First-principles data

Within LDA, the (11-20) surface plane of ordered CdS0.5Se0.5 (P3m1) (t_film = 6.4 Å) is found to have an IP of 6.20 eV.
The (11-20) surface plane of CaFCl (P6_3/mmc) (t_film = 7.9 Å) was studied in r²SCAN, where its conduction band minimum below the vacuum level equals 1.19 eV.
Within HSEsol, the (11-20) surface plane of ordered Sn0.25Si0.75 (P3m1) (film thickness: 8.0 Å, termination: H) is found to have an IP of 5.10 eV.
Within GGA-PBEsol, the (100) surface plane of MoW2Nb2 (C2/m) (t_film = 12.9 Å) is found to have a work function Φ of 3.28 eV.
Within GGA-PBEsol, HgKAs (P6_3/mmc) is found to have a ΔHf of -0.36 eV atom⁻¹.
The (110) surface of RuNiAl2 (P4/mmm) (8.4 Å film) was studied in GGA-PBEsol, where its surface formation energy equals 2.20 J/m2.
AlScGaInO6 (R3) was studied in MACE-MPA-0 (machine-learned potential), where its G_Hill equals 84.12 GPa, its modulus of elasticity (Hill average) equals 219.1 GPa, its elastic stiffness c11 equals 322.9 GPa, its elastic stiffness c12 equals 150.2 GPa, its elastic stiffness c13 equals 114.9 GPa and its elastic stiffness c33 equals 272.4 GPa.
TiHfS2Se2 (P2/m) was studied in PET-OMat-S (machine-learned potential) (remark: doubtful: it includes the strain energy of another functional's geometry), where its ΔHf equals -1.32 eV atom⁻¹.
Within GGA-PBEsol, a neutral Sc vacancy (site 2 of 2) in Sc3Al2N5 (R-3m) (40-atom cell) (remark: doubtful: the moment doesn't fit the electron count, so bands are partly filled on this k-mesh) is found to have a net magnetic moment of the simulation cell (spin only) of 1.426 Bohr magnetons and a largest atomic spin magnetic moment of 0.139 Bohr magnetons.
Within AM05, the (111) surface of fluorite-type CoSi2 (Fm-3m) (6.2 Å film) is found to have a work function Φ of 5.08 eV. Experiment gives CoSi2 (Fm-3m) a work function of 4.4 eV.
Within GGA-PBEsol, the (010) surface of RbYCdAs2 (Cmc21) (7.5 Å film) is found to have a nearest-neighbor distance averaged over all atoms of 2.759 Å, a slab thickness between the outermost nuclei of 6.073 Å and a closest atom–atom distance of 2.622 Å.
Within GGA-PBE, the (010) surface of fergusonite YNbO4 (C2/c) (16.4 Å film) is found to have an IP of 6.82 eV.
Cu incorporated on the Fe sublattice (Cu_{Fe}) in awaruite (FeNi3) (substitution level 1/8) was studied in RPBE, where its density of states within about 0.4 eV of the Fermi energy equals 0.813 states/eV per atom, its spin polarization near the Fermi level equals -57.89 % and its largest atomic spin magnetic moment equals 2.983 Bohr magnetons.
The (001) surface plane of TiSi2O6 (C2/c) (t_film = 5.0 Å) was studied in GGA-PBEsol, where its theoretical band-gap energy equals 0.55 eV.
Within PET-MAD-S 1.6 (machine-learned potential), NbTiCN (C2/m) is found to have a compression modulus of 266 GPa.
BiK4SbO5 (Amm2) was studied in MACE-MPA-0 (machine-learned potential), where its ΔHf equals -1.46 eV atom⁻¹.